| Formula | Case | Functional | Remark | Result |
|---|---|---|---|---|
| α-cristobalite SiO2 (101) with silanol number αOH = 4.9 nm⁻² (single silanols) | surface O atom (bonded to Si, and to Mo of the adsorbate; 0.3 Å below the adsorbate-free surface's top heavy atom) beside the adsorbed product of the step O-SiMe3* + MoO2Cl2 → O-MoO2Cl* + SiMe3Cl (earlier: SiMe3(NMe2) binds at O-H and loses NMe2 as HNMe2), coverage 0.61 per nm² | PBEsol ΔSCF on r²SCAN+rVV10 geometries | its lab check passed, but had no case like this; the product may have lower forms | O 1s core-level binding energy (CLBE, from the surface's pre-adsorption vacuum level, aligned to one measured peak) 537.82 eV; ΔBE(O 1s) vs. the substrate peak -0.12 eV |
| aminated monoclinic HfO2(001) with 3.8 × 10¹⁴ cm⁻² bridging NH2 and 3.8 × 10¹⁴ cm⁻² bridging OH | surface O atom (bonded to H and 2 Hf; donating an H bond to O; 0.9 Å below the surface's top heavy atom; one of 4 alike) | HSE06 ΔSCF on r²SCAN+rVV10 geometries | its lab check passed, but had no case like this; the surface is metastable, as it has a lower form | O 1s binding energy (referenced to the vacuum level, calibrated to one measured line) 535.72 eV; ΔBE(O 1s) vs. the substrate peak 1.02 eV |
| hydroxylated α-Al2O3(0001) termination with 15.3 μ-OH/nm² | surface O atom (bonded to H and 2 Al, and to Hf of the adsorbate; donating 2 H bonds to O; level with the adsorbate-free surface's top heavy atom; one of 3 alike) beside intact adsorbed HfBr4, coverage 0.73 per nm² | PBEsol ΔSCF on r²SCAN+rVV10 geometries | its lab check passed, but had no case like this | O 1s core-level binding energy (CLBE, from the surface's pre-adsorption vacuum level, aligned to one measured peak) 536.12 eV; ΔBE(O 1s) vs. the substrate peak 1.77 eV |